r²SCAN gives the (111) face of Cr₆Ti₅MgGe₆ [Amm2] a surface energy of 1.71 J/m2.

r2SCAN+rVV10 predicts that the (011) face of α-potassium nitrate [Pnma] has a surface energy of 0.24 J/m2.

r2SCAN+U predicts that the (11-20) face of CuLuO₃ [P6₁22] has a surface energy of 1.10 J/m2.

r²SCAN gives the (101) surface of Sc4Co2Pd5Sn4 [P-42m] a surface energy of 1.33 J/m2.

r²SCAN predicts that the (100) face of InAuSe₂ [P4₂/m] has a surface energy of 0.18 J/m2.

r²SCAN gives the (061) face of In₃Cd₂Pt₂ [Cmc2₁] a surface energy of 0.77 J/m2.

r²SCAN gives the (312) face of MoSi [P2₁3] a surface energy of 2.47 J/m2.

r²SCAN gives the (111) face of HgPb₂F₆ [Cmce] a surface energy of 0.33 J/m2.